CuAu-ordered GaAlAs2 (P-4m2, tetragonal), tin on the arsenic site, chemically ordered alloy by DD-RSH-CAM (remark: a lower state may be missing; this method missed its lab check on levels) -> ZPL position for electron capture by a center of charge 0 1.42 eV, Franck–Condon shift for electron capture at charge 0 0.24 eV, mean phonon energy ħω for electron capture at q = 0 29 meV, lower-bound estimate of the Huang–Rhys parameter S for electron trapping in charge state 0 8.4, classical NMP barrier (e⁻ capture, initial charge state 0) 1.45 eV, emission peak energy for radiative electron capture in charge state 0 1.18 eV
wurtzite zinc(II) oxide (P63mc, hexagonal), sodium on the zinc site by DD-RSH-CAM (remark: not converged with the cell's size; a lower state may be missing; this method missed its lab check on levels) -> ZPL position for electron capture by a center of charge 0 2.47 eV, Franck–Condon shift for electron capture at charge 0 1.10 eV, mean phonon energy ħω for electron capture at q = 0 44 meV, lower-bound estimate of the Huang–Rhys parameter S for electron trapping in charge state 0 25.2, classical NMP barrier (e⁻ capture, initial charge state 0) 0.43 eV, emission peak energy for radiative electron capture in charge state 0 1.37 eV
A-lanthana, tungsten on the lanthanum site by DD-RSH-CAM -> zero-phonon line (ZPL) for hole capture at q = +2 3.94 eV, relaxation energy for hole capture in charge state +2 1.30 eV, average vibrational quantum for hole capture by a center of charge +2 69 meV, lower-bound Huang-Rhys factor for capture of a hole by the defect with charge +2 18.7, ΔEb (classical, nonradiative hole capture, q = +2) 1.33 eV, PL band maximum ħω_max for radiative capture of a VBM hole in charge state +2 2.63 eV
tetragonal PTO (P4mm, tetragonal), copper on the titanium site by r2SCAN with HSE06 band edges (remark: this method missed its lab check on levels) -> zero-phonon line (ZPL) for hole capture at q = -3 2.08 eV, relaxation energy for hole capture in charge state -3 0.85 eV, average vibrational quantum for hole capture by a center of charge -3 53 meV, lower-bound Huang-Rhys factor for capture of a hole by the defect with charge -3 16.1, ΔEb (classical, nonradiative hole capture, q = -3) 0.45 eV, PL band width W(300 K) for hole capture by the -3 state 0.57 eV
calcium fluoride (Fm-3m, cubic), silicon on the calcium site by DD-RSH-CAM -> zero-phonon line (ZPL) for hole capture at q = -1 10.57 eV, relaxation energy for hole capture in charge state -1 2.54 eV, average vibrational quantum for hole capture by a center of charge -1 39 meV, lower-bound Huang-Rhys factor for capture of a hole by the defect with charge -1 64.3, ΔEb (classical, nonradiative hole capture, q = -1) 6.35 eV, PL band maximum ħω_max for radiative capture of a VBM hole in charge state -1 8.03 eV
InAl7N8 (Cm), Ru on Al's site, an ordered alloy, on the 4b site with 4 N neighbours at a mean 1.90 Å by DD-RSH-CAM -> zero-phonon line (ZPL) for hole capture at q = 0 2.83 eV, relaxation energy for hole capture in charge state 0 0.78 eV, average vibrational quantum for hole capture by a center of charge 0 78 meV, lower-bound Huang-Rhys factor for capture of a hole by the defect with charge 0 9.9, ΔEb (classical, nonradiative hole capture, q = 0) 1.35 eV, PL band maximum ħω_max for radiative capture of a VBM hole in charge state 0 2.05 eV
h-boron nitride, nickel on the boron site by HSE06 hybrid DFT (remark: this method missed its lab check on levels) -> ZPL position for electron capture by a center of charge 0 3.03 eV, Franck–Condon shift for electron capture at charge 0 0.41 eV, mean phonon energy ħω for electron capture at q = 0 128 meV, classical NMP barrier (e⁻ capture, initial charge state 0) 4.17 eV, emission peak energy for radiative electron capture in charge state 0 2.62 eV, FWHM at 300 K of the luminescence from electron capture by a centre of charge 0 0.54 eV
β-silicon carbide, gold on the carbon site by DD-RSH-CAM -> zero-phonon line (ZPL) for hole capture at q = +2 1.42 eV, relaxation energy for hole capture in charge state +2 0.27 eV, average vibrational quantum for hole capture by a center of charge +2 73 meV, ΔEb (classical, nonradiative hole capture, q = +2) 1.27 eV, PL band maximum ħω_max for radiative capture of a VBM hole in charge state +2 1.16 eV, PL band width W(300 K) for hole capture by the +2 state 0.35 eV
alpha-quartz silicon dioxide, erbium on the silicon site by r2SCAN with HSE06 band edges + a polaron self-interaction correction (remark: this method missed its lab check on levels) -> ZPL position for electron capture by a center of charge 0 5.26 eV, Franck–Condon shift for electron capture at charge 0 1.31 eV, mean phonon energy ħω for electron capture at q = 0 83 meV, lower-bound estimate of the Huang–Rhys parameter S for electron trapping in charge state 0 15.8, classical NMP barrier (e⁻ capture, initial charge state 0) 2.97 eV, FWHM at 300 K of the luminescence from electron capture by a centre of charge 0 0.81 eV
2H-WS2 (P63/mmc), Pb on W's site by DD-RSH-CAM -> zero-phonon line (ZPL) for hole capture at q = -2 1.07 eV, relaxation energy for hole capture in charge state -2 0.04 eV, PL band maximum ħω_max for radiative capture of a VBM hole in charge state -2 1.03 eV, PL band width W(300 K) for hole capture by the -2 state 0.11 eV
monoclinic hafnia (P21/c, monoclinic), gold in an interstitial position by r2SCAN with HSE06 band edges (remark: a lower state may be missing; the carriers may be the host's own) -> zero-phonon line (ZPL) for hole capture at q = -1 3.48 eV, relaxation energy for hole capture in charge state -1 1.02 eV, average vibrational quantum for hole capture by a center of charge -1 52 meV, lower-bound Huang-Rhys factor for capture of a hole by the defect with charge -1 19.6, ΔEb (classical, nonradiative hole capture, q = -1) 1.48 eV, PL band width W(300 K) for hole capture by the -1 state 0.62 eV
cubic aluminium phosphide, iron on the aluminum site by r2SCAN with HSE06 band edges (remark: this method missed its lab check on levels) -> zero-phonon line (ZPL) for hole capture at q = -1 1.54 eV, relaxation energy for hole capture in charge state -1 0.12 eV, PL band width W(300 K) for hole capture by the -1 state 0.18 eV